DFT results

Within the Wannier-Mott model (on r2SCAN's masses and permittivity), beta-niobium(V) oxynitride (remark: by the Wannier-Mott model) is found to have a theoretical binding energy of the exciton that the optical gap counts of 0.08 eV.